bulk AlP (F-43m) in which 3.12% of the phosphorus sites are occupied by germanium (impurity density 7.6×10²⁰ cm⁻³), neutral impurities periodically arranged on sites of -43m symmetry, undoped crystal's r2SCAN cell dimensions, no spin-orbit interaction; r²SCAN (remark: not checked against measurements; another form is close in energy, and other methods may prefer it; its carriers are neither clearly free nor bound); CBM energy of the doped crystal relative to the pristine CBM, after alignment at the host cores 0.033 eV; spectral weight retained by the conduction band edge 99 %; Ge character of the CBM 1.2 %; CBM spin splitting (minority − majority) 0.008 eV
ZnSe (F-43m) with Sb on 6.25% of the Se sites (1.4×10²¹ cm⁻³), periodic array of neutral dopants, at the undoped r2SCAN lattice, no spin-orbit coupling; LAK on r2SCAN geometries (remark: not checked against measurements; its carriers are neither clearly free nor bound); CBM energy of the doped crystal relative to the pristine CBM, after alignment at the host cores 0.194 eV; spectral weight retained by the conduction band edge 94 %; Sb character of the CBM 2.7 %; CBM spin splitting (minority − majority) 0.014 eV
Si (Fd-3m) doped with 1.56 at.% substitutional Cd (7.7×10²⁰ cm⁻³), neutral dopants in a periodic supercell, undoped r2SCAN lattice parameters, without SOC; r²SCAN (remark: not checked against measurements; its carriers are neither clearly free nor bound); CBM energy of the doped crystal relative to the pristine CBM, after alignment at the host cores 0.076 eV; spectral weight retained by the conduction band edge 97 %; Cd character of the CBM 1.4 %; CBM spin splitting (minority − majority) 0.014 eV
Si (Fd-3m) doped with 1.56 at.% substitutional Mn (7.7×10²⁰ cm⁻³), neutral impurities periodically arranged on sites of -43m symmetry, undoped crystal's r2SCAN cell dimensions, no spin-orbit interaction; r²SCAN (remark: not checked against measurements); CBM energy of the doped crystal relative to the pristine CBM, after alignment at the host cores 0.054 eV; spectral weight retained by the conduction band edge 88 %; Mn character of the CBM 11 %; CBM spin splitting (minority − majority) -0.105 eV